Within ωB97M-V/SMD//B3LYP-D4 with no outer waters, aqueous [Co(C2H7O7P2)(H2O)4]⁺ (octahedral, quartet, ligand bound by 2 phosphoryl O, protonated at alcohol O and phosphoryl O ×3; ligand, in any protonation state: 1-hydroxyethane-1,1-diphosphonate) is found to have a HOMO energy of -10.192 eV, a LUMO energy (may be a diffuse state) of 0.455 eV, a continuum solvation energy of -406.8 kJ/mol and a dipole moment (about the center of mass) of 18.98 D. [In(C<sub>5</sub>H<sub>7</sub>NO<sub>4</sub>)(H<sub>2</sub>O)<sub>3</sub>]+ in water (distorted octahedral, singlet, ligand bound by 1 amine N and 2 carboxyl O; ligand, in any protonation state: L-glutamate) was studied in ωB97M-V/SMD//B3LYP-D4 with no outer waters, where its HOMO energy equals -10.145 eV, its LUMO energy (may be a diffuse state) equals 0.142 eV, its continuum solvation energy equals -525.2 kJ/mol and its dipole moment (about the center of mass) equals 22.45 D. Within ωB97M-V/SMD//B3LYP-D4 with no outer waters, aqueous-phase [In(C<sub>5</sub>H<sub>10</sub>NO<sub>2</sub>S)(H<sub>2</sub>O)<sub>4</sub>]2+ (pentagonal bipyramidal, singlet, ligand bound by 1 amine N, 1 carboxyl O and 1 thioether S; ligand, in any protonation state: L-methioninate) is found to have a HOMO energy of -9.940 eV, a LUMO energy (may be a diffuse state) of 0.013 eV, a continuum solvation energy of -950.0 kJ/mol and a dipole moment (about the center of mass) of 19.74 D. [Au(C<sub>2</sub>H<sub>4</sub>NO<sub>2</sub>)(H<sub>2</sub>O)] dissolved in water (linear, singlet, ligand bound by 1 amine N; ligand, in any protonation state: glycinate) was studied in ωB97M-V/SMD//B3LYP-D4 with no outer waters, where its HOMO energy equals -9.545 eV, its LUMO energy (may be a diffuse state) equals 0.684 eV, its continuum solvation energy equals -233.0 kJ/mol and its dipole moment equals 24.60 D. Within ωB97M-V/SMD//B3LYP-D4 with no outer waters, aqueous [Fe(NH2OH)2(H2O)4]²⁺ (octahedral, quintet, ligand bound by 2 O on N, protonated at amine N ×2; ligand, in any protonation state: hydroxylamine) is found to have a HOMO energy of -8.483 eV, a LUMO energy (may be a diffuse state) of 0.425 eV, a continuum solvation energy of -846.6 kJ/mol and a dipole moment (about the center of mass) of 6.06 D. [Sr(H<sub>2</sub>PO<sub>4</sub>)(H<sub>2</sub>O)<sub>7</sub>]+ in water (square antiprismatic, singlet, ligand bound by 1 phosphoryl O, protonated at phosphoryl O ×2; ligand, in any protonation state: phosphate) was studied in ωB97M-V/SMD//B3LYP-D4 with no outer waters, where its HOMO energy equals -10.322 eV, its LUMO energy (may be a diffuse state) equals 0.294 eV, its continuum solvation energy equals -447.8 kJ/mol and its dipole moment (about the center of mass) equals 25.70 D. Within ωB97M-V/SMD//B3LYP-D4 with no outer waters, [TiCl(OH)<sub>3</sub>(H<sub>2</sub>O)<sub>2</sub>] dissolved in water (singlet state, distorted octahedral geometry) is found to have a HOMO energy of -10.244 eV, a LUMO energy (may be a diffuse state) of 0.368 eV, a continuum solvation energy of -152.0 kJ/mol and a dipole moment of 12.75 D. Within ωB97M-V/SMD//B3LYP-D4 with no outer waters, [Mo(OH)<sub>3</sub>(H<sub>2</sub>O)<sub>3</sub>] dissolved in water (spin-3/2 octahedral complex) is found to have a HOMO energy of -7.239 eV, a LUMO energy (may be a diffuse state) of 0.509 eV, a continuum solvation energy of -290.3 kJ/mol and a dipole moment of 20.66 D. aqueous-phase [SnF<sub>2</sub>(H<sub>2</sub>O)<sub>4</sub>]2+ (geometry: octahedral, multiplicity: 1) was studied in ωB97M-V/SMD//B3LYP-D4 with no outer waters, where its HOMO energy equals -13.548 eV, its LUMO energy (may be a diffuse state) equals -0.611 eV, its continuum solvation energy equals -999.4 kJ/mol and its dipole moment (about the center of mass) equals 3.11 D. aqueous [VCl(H2O)5]²⁺ (octahedral, triplet) was studied in ωB97M-V/SMD//B3LYP-D4 with no outer waters, where its HOMO energy equals -10.255 eV, its LUMO energy (may be a diffuse state) equals -1.229 eV, its continuum solvation energy equals -978.7 kJ/mol and its dipole moment (about the center of mass) equals 13.97 D. Within ωB97M-V/SMD//B3LYP-D4 with no outer waters, [Cu(NCS)(H<sub>2</sub>O)<sub>3</sub>] dissolved in water (distorted tetrahedral, singlet, ligand bound by 1 N; ligand, in any protonation state: thiocyanate) is found to have a HOMO energy of -8.099 eV, a LUMO energy (may be a diffuse state) of 0.549 eV, a continuum solvation energy of -139.2 kJ/mol and a dipole moment of 17.19 D. Within ωB97M-V/SMD//B3LYP-D4 with no outer waters, the [LaF<sub>5</sub>(OH)]³⁻ trianion in the aqueous phase (geometry: octahedral, multiplicity: 1) is found to have a HOMO energy of -9.714 eV, a LUMO energy (may be a diffuse state) of 0.777 eV, a continuum solvation energy of -1758.7 kJ/mol and a dipole moment (about the center of mass) of 2.60 D. Within ωB97M-V/SMD//B3LYP-D4 with no outer waters, aqueous-phase [Pd(NH<sub>2</sub>OH)<sub>2</sub>(H<sub>2</sub>O)<sub>2</sub>]2+ (square planar, singlet, ligand bound by 2 amine N, protonated at O on N ×2; ligand, in any protonation state: hydroxylamine) is found to have a HOMO energy of -10.543 eV, a LUMO energy (may be a diffuse state) of -0.448 eV, a continuum solvation energy of -912.0 kJ/mol and a dipole moment (about the center of mass) of 5.71 D. aqueous-phase [Zn(C<sub>2</sub>H<sub>3</sub>N)(H<sub>2</sub>O)<sub>5</sub>]2+ (octahedral, singlet, ligand bound by 1 N; ligand, in any protonation state: acetonitrile) was studied in ωB97M-V/SMD//B3LYP-D4 with no outer waters, where its HOMO energy equals -12.057 eV, its LUMO energy (may be a diffuse state) equals 0.333 eV, its continuum solvation energy equals -829.9 kJ/mol and its dipole moment (about the center of mass) equals 5.22 D. Within ωB97M-V/SMD//B3LYP-D4 with no outer waters, aqueous-phase [Fe(C<sub>6</sub>H<sub>5</sub>N<sub>3</sub>)(OH)(H<sub>2</sub>O)<sub>4</sub>]2+ (octahedral, sextet, ligand bound by 1 ring N, protonated at ring N; ligand, in any protonation state: benzotriazole) is found to have a HOMO energy of -9.424 eV, a LUMO energy (may be a diffuse state) of -1.567 eV, a continuum solvation energy of -837.6 kJ/mol and a dipole moment (about the center of mass) of 16.59 D. Within ωB97M-V/SMD//B3LYP-D4 with no outer waters, C<sub>2</sub>H<sub>3</sub>N in water (singlet; ligand, in any protonation state: acetonitrile) is found to have a HOMO energy of -11.780 eV, a LUMO energy (may be a diffuse state) of 1.219 eV, a continuum solvation energy of -17.9 kJ/mol and a dipole moment of 5.35 D. Within ωB97M-V/SMD//B3LYP-D4 with no outer waters, [Cu(C<sub>5</sub>H<sub>7</sub>NO<sub>4</sub>)(H<sub>2</sub>O)<sub>3</sub>] dissolved in water (square pyramidal, doublet, ligand bound by 1 amine N and 1 carboxyl O; ligand, in any protonation state: L-glutamate) is found to have a HOMO energy of -9.882 eV, a LUMO energy (may be a diffuse state) of -0.600 eV, a continuum solvation energy of -177.3 kJ/mol and a dipole moment of 11.80 D. aqueous-phase [Y(C<sub>2</sub>H<sub>3</sub>O<sub>2</sub>)(H<sub>2</sub>O)<sub>6</sub>]2+ (dodecahedral, singlet, ligand bound by 2 carboxyl O; ligand, in any protonation state: acetate) was studied in ωB97M-V/SMD//B3LYP-D4 with no outer waters, where its HOMO energy equals -10.855 eV, its LUMO energy (may be a diffuse state) equals 0.326 eV, its continuum solvation energy equals -936.9 kJ/mol and its dipole moment (about the center of mass) equals 15.76 D. Within ωB97M-V/SMD//B3LYP-D4 with no outer waters, the aqueous species Sn(C<sub>6</sub>H<sub>4</sub>O<sub>2</sub>)(OH)<sub>2</sub>²⁻ (distorted seesaw, singlet, ligand bound by 2 phenolic O; ligand, in any protonation state: catecholate) is found to have a HOMO energy of -6.874 eV, a LUMO energy (may be a diffuse state) of 1.089 eV, a continuum solvation energy of -807.5 kJ/mol and a dipole moment (about the center of mass) of 6.36 D. Within ωB97M-V/SMD//B3LYP-D4 with no outer waters, [Ta(C<sub>7</sub>H<sub>5</sub>O<sub>2</sub>)(OH)<sub>4</sub>(H<sub>2</sub>O)] dissolved in water (distorted octahedral, singlet, ligand bound by 1 carboxyl O; ligand, in any protonation state: benzoate) is found to have a HOMO energy of -9.563 eV, a LUMO energy (may be a diffuse state) of 0.423 eV, a continuum solvation energy of -102.3 kJ/mol and a dipole moment of 5.14 D. aqueous [Ga(H3SiO4)2(H2O)4]⁺ (octahedral, singlet, ligand bound by 2 O, protonated at O ×6; ligand, in any protonation state: silicate) was studied in ωB97M-V/SMD//B3LYP-D4 with no outer waters, where its HOMO energy equals -11.354 eV, its LUMO energy (may be a diffuse state) equals 0.313 eV, its continuum solvation energy equals -330.8 kJ/mol and its dipole moment (about the center of mass) equals 3.33 D. Within ωB97M-V/SMD//B3LYP-D4 with no outer waters, [Cr(NH<sub>3</sub>)<sub>5</sub>(H<sub>2</sub>O)]3+ (solvent: water) (spin-3/2 octahedral complex) is found to have a HOMO energy of -11.892 eV, a LUMO energy (may be a diffuse state) of 0.226 eV, a continuum solvation energy of -1830.9 kJ/mol and a dipole moment (about the center of mass) of 1.52 D. Within ωB97M-V/SMD//B3LYP-D4 with no outer waters, the aqueous species MoCl<sub>6</sub>²⁻ (triplet state, octahedral geometry) (remark: a species may have a lower form) is found to have a HOMO energy of -8.627 eV, a LUMO energy (may be a diffuse state) of -1.696 eV, a continuum solvation energy of -664.1 kJ/mol and a dipole moment (about the center of mass) of 0.00 D. Within ωB97M-V/SMD//B3LYP-D4 with no outer waters, [Ru(C<sub>3</sub>H<sub>4</sub>N<sub>2</sub>)(OH)(H<sub>2</sub>O)<sub>4</sub>]+ in water (octahedral, singlet, ligand bound by 1 ring N, protonated at ring N; ligand, in any protonation state: pyrazole) is found to have a HOMO energy of -7.518 eV, a LUMO energy (may be a diffuse state) of 0.509 eV, a continuum solvation energy of -300.5 kJ/mol and a dipole moment (about the center of mass) of 6.02 D.